DFT results

r2SCAN+rVV10 gives isolated Co(ads) on biaxially strained Al(111) (ε = −1.5%, compressive) (remark: this method missed its lab check on metal adatoms; functionals disagree on its spin; one such structure, met by chance) an adsorption energy from the free atom, once it has entered or rearranged the surface of -4.681 eV.